Calculated properties

TiW₂ (I4/mmm), neutral titanium-site vacancy (VTi), 27-atom host supercell, W-rich regime
functional: HSE06
remark: doubtful: it includes the strain energy of another functional's geometry
energy of formation: 4.75 eV

Ti₂CuSn (P4/mmm), neutral tin-site vacancy (VSn), 32-atom cell, μ_i = μ_i(pure element)
functional: SOGGA11
remark: doubtful: it includes the strain energy of another functional's geometry
energy of formation: 2.64 eV

NbSi₇C₈ (P4̄m2), neutral silicon-site vacancy (VSi) (site 3 of 3), 64-atom cell, μ_i = μ_i(pure element)
functional: HSE06
remark: doubtful: it includes the strain energy of another functional's geometry
energy of formation: 4.56 eV

La₂ScPt₄Al₃ (P4̄m2), neutral platinum-site vacancy (VPt) (site 1 of 3), 30-atom cell, μ_i = μ_i(pure element)
functional: PBEsol
energy of formation: 2.11 eV